Calculated properties

formula	space group	system	theory	net spin moment [μB/atom]
Mn2PBr	#8	+1% [100] uniaxial strain	HSEsol	0.00